PBE run on Ba2TiNbS6 [No. 164] finished: average DOS within approximately ±0.2 eV of the Fermi level = 0.110 states/eV per atom
WC run on L11 PtCu, (11-20) face, film thickness 8.2 Å finished: average DOS within approximately ±0.2 eV of the Fermi level = 0.863 states/eV per atom
PBE run on Ni3In2Sb2 [C2/m] finished: average DOS within approximately ±0.2 eV of the Fermi level = 0.491 states/eV per atom
PBEsol run on bcc Fe [Im-3m] finished: average DOS within approximately ±0.2 eV of the Fermi level = 0.978 states/eV per atom, average vF = 3.921 10⁵ m/s, spin polarization around the Fermi energy = 44.97 %, largest on-site spin moment = 2.206 μ_B; vs observed: ordered moment = 2.18 μB (for Fe, net of 3d and 4s parts, neutron diffraction)
r2SCAN run on Cr3B4 [No. 71], (100) face, film thickness 4.3 Å (remark: doubtful) finished: average DOS within approximately ±0.2 eV of the Fermi level = 0.737 states/eV per atom
revPBE run on orthorhombic nickel monogermanide [No. 62], (001) face, film thickness 8.6 Å finished: average DOS within approximately ±0.2 eV of the Fermi level = 0.484 states/eV per atom
PBE run on nickel monosilicide (NiSi), thin film exposing the (001) face, approximately 8 Å thick, with Ge on the outermost Si sites finished: average DOS within approximately ±0.2 eV of the Fermi level = 0.379 states/eV per atom
LDA (VWN) run on CoCu [No. 164] finished: average DOS within approximately ±0.2 eV of the Fermi level = 0.634 states/eV per atom, average vF = 4.154 10⁵ m/s, spin polarization around the Fermi energy = -45.40 %, largest on-site spin moment = 1.559 μ_B
PBEsol run on Nb2VCN2 [No. 139], (110) face, film thickness 8.6 Å finished: average DOS within approximately ±0.2 eV of the Fermi level = 0.599 states/eV per atom
LDA run on dhcp Al [P63/mmc], (10-10) surface, 4.9 Å film (remark: doubtful) finished: average DOS within approximately ±0.2 eV of the Fermi level = 0.439 states/eV per atom
PBEsol run on tetragonal LaC2 [I4/mmm] finished: average DOS within approximately ±0.2 eV of the Fermi level = 0.331 states/eV per atom, average vF = 7.478 10⁵ m/s
AM05 run on W3Ag2 [Fmmm], (010) surface, 4.4 Å film finished: average DOS within approximately ±0.2 eV of the Fermi level = 0.607 states/eV per atom